Within DFT-r2SCAN, Ca2PN3 (space group Cmce) is found to have a static permittivity of 15.4.
Within DFT-r2SCAN, CaAg2GeS4 (space group I222) is found to have a static permittivity of 15.1.
Li3RhH4 (lithium rhodium hydride) (space group Cmcm) was studied in DFT-r2SCAN, where its static permittivity equals 20.1.
BiAuS2 (bismuth gold sulfide) (space group R-3m) was studied in r2SCAN and r2SCAN+rVV10, where its static permittivity equals 28.2.
Within DFT-r2SCAN, Ca2SnO4 (calcium tin oxide) (space group Imma) is found to have a static permittivity of 9.4.
sillimanite (Al2SiO5) (space group Pnma) was studied in DFT-r2SCAN, where its static permittivity equals 7.0. In experiments on it, the static permittivity is 9.3 (sillimanite).
Within DFT-r2SCAN, YSnF7 (space group P21) is found to have a static permittivity of 6.3.
BaRuTeO6 (space group P312) was studied in r2SCAN and HSE06, where its static permittivity equals 10.5.
Ca2SnS3 (calcium tin sulfide) (space group P-3m1) was studied in DFT-r2SCAN, where its static permittivity equals 41.4.
Within r2SCAN and r2SCAN+rVV10, ZnTe (zinc telluride) (space group P6_3mc) is found to have a static permittivity of 10.2. Experiment gives ZnTe (zincblende, F-43m) a static permittivity of 9.7 (300 K).
Within r2SCAN+U and HSE06, NiFeO3 (nickel iron oxide) (space group R3) is found to have a static permittivity of 16.5.
Na2Mg(SeO4)2·2H2O (space group P-1) was studied in DFT-r2SCAN, where its static permittivity equals 6.9.
Within r2SCAN+U and HSE06, MgFeTeO6 (space group P312) is found to have a static permittivity of 12.6.
Within DFT-r2SCAN, beta-NaFeO2-type LiInS2 is found to have a static permittivity of 7.5.
Within DFT-r2SCAN, CuNbO3 (copper niobium oxide) (space group P2_1/c) is found to have a static permittivity of 45.9.
beta-LaB5O9 was studied in DFT-r2SCAN, where its static permittivity equals 8.2.
Within r2SCAN and r2SCAN+rVV10, ZnIn2Te2Se2 (space group P1) is found to have a static permittivity of 11.1.
TiP2S6 (space group Fdd2) was studied in DFT-r2SCAN, where its static permittivity equals 9.3.
Within DFT-r2SCAN, Pr(HCO2)3 (space group R3m) is found to have a static permittivity of 6.7.
the Sr-Ca-Mg-Bi compound SrCaMgBi2 (space group Cmc2_1) was studied in r2SCAN and r2SCAN+rVV10, where its static permittivity equals 18.2.
Within r2SCAN+U and HSE06, TlCoF3 (space group Pm-3m) is found to have a static permittivity of 15.2.
BaAl4O7 (barium aluminum oxide) (space group Pmn2_1) was studied in DFT-r2SCAN, where its static permittivity equals 10.6.
Ba2BiFeS5 (barium bismuth iron sulfide) (space group Pnma) was studied in r2SCAN+rVV10 and HSE06, where its static permittivity equals 14.3.
Within DFT-r2SCAN, KNdP4O12 (space group P2_1) is found to have a static permittivity of 6.5.